First-principles data

2-QL In2S3 film (α-In2Se3 prototype) with AbBcA–BaCcB stacking and an octahedral–octahedral interface, under a normal load of 2 GPa, stacking sequence read from the bottom, uppercase = anion by rev-vdW-DF2 with spin-orbit coupling (remark: not checked against measurements; a layer's own planes slip at some shifts, so it may keep its form only by symmetry) => ΔV (electrostatic potential averaged over atomic sites, top layer − bottom layer) 20.0 mV